Computed values

| Compound | System | Method | Remark | Result |
|---|---|---|---|---|
| amorphous oxide of Ga and Zn in the atomic ratio 2:1 | O atom (bonded to 2 Ga and 1 Zn; to 2 Ga and 2 Zn without the defect; 2.83 Å from the defect) at an O vacancy (charge 0; the missing O was bonded to 2 Ga and 2 Zn; nearest metals Zn at 2.1 Å, Ga at 2.2 Å, Ga at 2.2 Å, Zn at 2.3 Å and Ga at 3.5 Å) | HSE06 on r2SCAN geometries | such values missed their lab check; a learned potential made the glass | NQCC C_Q for ¹⁷O 4.50 MHz |
| clean Si0.75Ge0.25(001)-(2×1) with ain-plane = a_Si (ε = −1.0%) | reaction Pb (adatom) + Si (top layer) → Pb (top layer) + Si (adatom) (an adatom's exchange into the top layer), 2.36 nm² simulation cell | rev-vdW-DF2//r2SCAN+rVV10 | not checked against measurements; one random arrangement of the alloy | net energy change on reaction, ΔE 0.36 eV |